When 2H delafossite CoAgO2 is calculated with r²SCAN, the E_f is -1.00 eV atom⁻¹.
We ran Boltzmann equation in r2SCAN+rVV10, with Zn's mass set to 24.3 on ZnMg2S3 in No. 9 (temperature: 300, mass of: Zn, mass: 24.3) and found that its Tr(κ_ph)/3 at T = 300 K from the phonon Boltzmann equation at the r2SCAN level, with one atomic species assigned a different mass is 27.66 W/m-K, its r2SCAN Boltzmann-transport lattice thermal conductivity κ_l along the best-conducting direction at 300 K after mass substitution on one element is 29.26 W/m-K, its minimum over directions of the lattice thermal conductivity κ_l at 300 K from r2SCAN Boltzmann transport with mass substitution on one element is 26.20 W/m-K, its κ_lat anisotropy ratio (max/min) at 300 K from the r2SCAN phonon BTE with mass substitution on a single element is 1.12, its κ_lat (avg., isotopically pure, 300 K, r2SCAN-BTE, mass of one element modified) is 28.78 W/m-K and its mean phonon Γ/ω at 300 K (r2SCAN BTE, atomic mass of one species altered) is 0.69 %.